DFT results

Q: What does r²SCAN give for chalcopyrite BeGeAs<sub>2</sub>?
A: The B<sub>0</sub> is 77 GPa.

Task: estimate the RPA, on RPBE's structures result for the (001) AlZr<sub>6</sub>N<sub>4</sub> surface (space group Cmcm).
Answer: E<sub>ads</sub>^RPA(CO) -2.67 eV

Q: What does r²SCAN give for Zr<sub>8</sub>CN<sub>2</sub> (space group C2/m)?
A: The calculated density is 6.45 g/cc, the decomposition energy (negative if stable) is 80 meV per atom, the cohesive energy is 6.58 eV/atom and the density of states at the Fermi level is 0.42 per eV per atom.

Task: estimate the r²SCAN result for chalcopyrite MgSiAs2 (space group I-42d).
Answer: calculated density 3.59 g/cc, decomposition energy (negative if stable) -21 meV per atom and cohesive energy 3.45 eV/atom

Q: What does HSE06, as a correction to r2SCAN+rVV10 give for the (100) Cu<sub>2</sub>HgSiSe<sub>2</sub>S<sub>2</sub> surface (space group C2)?
A: The IP (HSE06, most stable facet) is 5.33 eV and the EA (HSE06) is 4.10 eV.

Task: estimate the r²SCAN result for the (011) YCoNi surface (space group Imma).
Answer: r²SCAN ΔE<sub>ads</sub>(H) -0.97 eV

Q: What does RPBE give for the (110) zincblende ZnS surface (space group F-43m)?
A: The E<sub>ads</sub>(H) from RPBE is 1.68 eV.

Q: What does r2SCANh give for Ba<sub>8</sub>PbSn<sub>7</sub>O<sub>16</sub> (space group P1)?
A: The formation energy is -2.17 eV/atom.

Q: What does the study of doping limits (r2SCAN, against HSE06's band edges) give for KGe<sub>3</sub>As<sub>3</sub> (space group Pnma)?
A: The n-type pinning energy below the CBM is 0.50 eV, the E<sub>pin</sub>(p-type) − E<sub>VBM</sub> is 0.47 eV and the minimum of the electron and hole doping limits is 0.47 eV.

Task: estimate the r²SCAN result for the (0001) Li<sub>2</sub>Sm<sub>2</sub>Zn<sub>15</sub> surface (space group R-3m).
Answer: r2SCAN E<sub>ads</sub>(N<sub>2</sub>, molecular) -0.43 eV

Q: What does r²SCAN give for SrCaSi3 (space group Cmcm)?
A: The V/N is 23.1 A^3/atom.

Task: estimate the PBEsol result for CdGa<sub>7</sub>Al<sub>8</sub>Sb<sub>16</sub> (space group P1).
Answer: B<sub>0</sub> 52 GPa

Task: estimate the rev-vdW-DF2 result for alpha-SnS (space group Pnma).
Answer: formation energy -0.54 eV/atom
As measured, it has a formation enthalpy of -100 kJ/mol (298 K).

Task: estimate the r2SCAN+U result for CuCrTeO<sub>6</sub> (space group Pc).
Answer: computed VBM–CBM gap 0.16 eV

Q: What does r2SCAN+U+rVV10 give for the (01-1) Cu<sub>7</sub>V<sub>6</sub>O<sub>19</sub> surface (space group P-1)?
A: The surface energy is 0.73 J m⁻².

Task: estimate the r²SCAN result for RhSi<sub>31</sub>B<sub>16</sub>P<sub>16</sub> (space group C2).
Answer: formation energy -0.19 eV/atom

Q: What does r²SCAN give for wolframite InTaO<sub>4</sub> (space group P2/c)?
A: The separation between the self-trapped electron level and the bottom of the conduction band is 0.68 eV and the energy gain on self-trapping of an excess electron is 0.04 eV.

Task: estimate the r2SCAN+rVV10 result for a (011)-oriented surface of metamunirite (NaVO<sub>3</sub>).
Answer: surface energy 0.60 J m⁻²

Q: What does r²SCAN give for the (110) surface of Mo6GaGe (space group Pm-3)?
A: The surface energy is 2.77 J m⁻².

Q: What does r2SCAN+rVV10 give for the (310) A15 Ta<sub>3</sub>Sn surface?
A: The E<sub>vac</sub> − E<sub>F</sub> is 4.21 eV.

Q: What does r2SCAN with independent particles and HSE06's gap, at long wavelengths give for ZrP<sub>2</sub>O<sub>7</sub> (space group Pnnm) (gap: HSE06, wavelength: 589, thickness: 500)?
A: The zero-frequency IPA refractive index n(0) is 1.59 and the IPA birefringence Δn(0) in the static limit is 0.022.

Task: estimate the r2SCAN+rVV10 result for MgTe (space group Fm-3m).
Answer: formation energy -0.99 eV/atom
Experiment gives MgTe (phase not stated) a formation enthalpy of -50 kcal/mol (298 K).

Q: What does r2SCAN+rVV10 give for SrCaMgSi<sub>2</sub>O<sub>7</sub> (space group P2<sub>1</sub>)?
A: The calculated density is 3.38 g/cc, the decomposition energy (negative if stable) is 12 meV per atom and the cohesive energy is 6.24 eV/atom.

Task: estimate the r2SCAN+rVV10 result for Ag<sub>2</sub>CdSnSeS<sub>3</sub> (space group Cm).
Answer: formation energy -0.42 eV/atom

Q: What does r²SCAN give for FeSi-type PdAl?
A: The shear elastic modulus is 73 GPa and the E-modulus is 191 GPa.

Q: What does r²SCAN give for the (110) surface of PrIr2Zn4 (space group P42/mnm)?
A: The surface energy is 1.22 J m⁻².

Q: What does r²SCAN give for CoRuAl<sub>2</sub> (space group P4/mmm)?
A: The formation energy is -0.63 eV/atom.

Q: What does r²SCAN give for the (211) surface of Cu2InO4 (space group I41/a) (remark: may be polar)?
A: The surface energy is 1.25 J m⁻².

Q: What does r2SCAN+rVV10 give for MgHg2CdSe4 (space group I-42m)?
A: The calculated density is 6.32 g/cc, the decomposition energy (negative if stable) is 28 meV per atom and the cohesive energy is 2.58 eV/atom.

Q: What does r²SCAN give for the (130) surface of Pd3Pt2Sb (space group Cmmm)?
A: The surface energy is 1.45 J m⁻².

Q: What does r²SCAN give for Hf<sub>3</sub>BN<sub>2</sub> (space group Cmcm) (face: (0 1 0))?
A: The (010) surface energy (lowest-energy termination) is 1.44 J m⁻² and the Φ_(010) (most stable termination) is 1.83 eV.

Task: estimate the LDA result for the (20-21) surface of ScWSi (space group P-62m).
Answer: surface energy 2.26 J m⁻²